Calculated properties

With a mean-field microkinetic model on r2SCAN+rVV10//rev-vdW-DF2 (worse than guessing on published processes), we obtain for thermal ALD of Ni2Al3 on Al-terminated Ni2Al3(10-11) from Ni(EtCp)2, then Al(N(CH3)2)3, then H2 (doses: 10 Pa for 2 s then 100 Pa for 10 s then 100 Pa for 10 s, with 5 s purges) (remark: this model missed its lab check; the model has no sink for the precursor's carbon, so any that stays limits growth; saturation is unsure, as dense layers rebuild the surface; no growth of Ni2Al3, with solid C favoured; that may be false, as this functional puts deposition too far uphill; not yet steady) a net number of Al atoms deposited per unit area per cycle at 200 °C of 0.0053 atoms/nm², a net number of Ni atoms deposited per unit area per cycle at 200 °C of 0.00 atoms/nm², a net number of Al atoms deposited per unit area per cycle at 300 °C of 0.021 atoms/nm² and a net number of Ni atoms deposited per unit area per cycle at 300 °C of 0.00 atoms/nm².

With a mean-field microkinetic model on optB88-vdW//rev-vdW-DF2 (worse than guessing on published processes), we obtain for the CpNi(allyl)/Al(CH3)3 thermal ALD process for NiAl on Al-terminated NiAl(100) (doses: 10 Pa for 2 s then 100 Pa for 10 s, with 5 s purges) (remark: this model missed its lab check; growth from the precursor alone may be false; the precursor already loosens a ligand as it lands; the model has no sink for the precursor's carbon, so any that stays limits growth; saturation is unsure, as dense layers rebuild the surface; no growth of NiAl, with solid C favoured; that may be false, as this functional puts deposition too far uphill; not yet steady) a net number of Al atoms deposited per unit area per cycle at 300 °C of 0.030 atoms/nm² and a net number of Ni atoms deposited per unit area per cycle at 300 °C of 0.00 atoms/nm².

Calculations on thermal ALD of CuAl2 on Al/Cu-terminated θ-CuAl2(101) from [Cu(Me-amd)]2, then AlCl3, then H2 (doses: 10 Pa for 2 s then 100 Pa for 10 s then 100 Pa for 10 s, with 5 s purges, Me-amd: N,N'-dimethylacetamidinate) with a mean-field microkinetic model on rev-vdW-DF2 (worse than guessing on published processes) (remark: this model missed its lab check; growth from the precursor alone may be false; the precursor already loosens a ligand as it lands; the model has no sink for the precursor's carbon, so any that stays limits growth; saturation is unsure, as dense layers rebuild the surface; unlimited, CVD-like growth from an endless supply of gas, off the film's composition, with solid C favoured) yield a net number of Al atoms deposited per unit area per cycle at 400 °C of 0.00 atoms/nm² and a net number of Cu atoms deposited per unit area per cycle at 400 °C of 1.1 atoms/nm².

Calculations on thermal ALD of ZrAl3 on Al-terminated D023-ZrAl3(110) from Zr(CH3O)(MeCp)2(CH3), then AlCl3, then H2 (doses: 10 Pa for 2 s then 100 Pa for 10 s then 100 Pa for 10 s, with 5 s purges) with a mean-field microkinetic model on RPBE//rev-vdW-DF2 (worse than guessing on published processes) (remark: this model missed its lab check; the model has no sink for the precursor's carbon, so any that stays limits growth; etching; that may be false, as this functional puts deposition too far uphill; the amount may depend on the film's assumed reach) yield a net number of Al atoms deposited per unit area per cycle at 300 °C of -11 atoms/nm², a net number of Zr atoms deposited per unit area per cycle at 300 °C of -3.8 atoms/nm², a net number of Al atoms deposited per unit area per cycle at 400 °C of -11 atoms/nm² and a net number of Zr atoms deposited per unit area per cycle at 400 °C of -3.8 atoms/nm².

With a mean-field microkinetic model on optB88-vdW//rev-vdW-DF2 (worse than guessing on published processes), we obtain for thermal ALD of CuAl on Al/Cu-terminated η2-CuAl(001) (axes b < c < a) from Cu(P(CH3)3)Cp, then Al(CH3)2Cl, then H2 (doses: 10 Pa for 2 s then 100 Pa for 10 s then 100 Pa for 10 s, with 5 s purges) (remark: this model missed its lab check; the precursor already loosens a ligand as it lands; the model has no sink for the precursor's carbon, so any that stays limits growth; saturation is unsure, as dense layers rebuild the surface; self-limited growth, off the film's composition, with solid C favoured) a net number of Al atoms deposited per unit area per cycle at 200 °C of 0.00 atoms/nm² and a net number of Cu atoms deposited per unit area per cycle at 200 °C of 0.22 atoms/nm².

Calculations on thermal ALD of CoAl on Al/Co-terminated CoAl(110) from Co(CO)3(NO), then Al(CH3)3 (doses: 10 Pa for 2 s then 100 Pa for 10 s, with 5 s purges) with a mean-field microkinetic model on rev-vdW-DF2 (worse than guessing on published processes) (remark: this model missed its lab check; growth from the precursor alone may be false; the model has no sink for the precursor's carbon, so any that stays limits growth; saturation is unsure, as dense layers rebuild the surface; self-limited growth, off the film's composition, with solid C favoured) yield a net number of Al atoms deposited per unit area per cycle at 300 °C of 6.8 atoms/nm² and a net number of Co atoms deposited per unit area per cycle at 300 °C of 10 atoms/nm².